{"formula": "KPdI3", "sg": "Cmmm, No. 65", "xc": "r2SCAN+rVV10", "density [g/cm³]": 4.05, "energy above competing phases [meV/atom]": 141, "cohesive energy [eV/atom]": 2.64}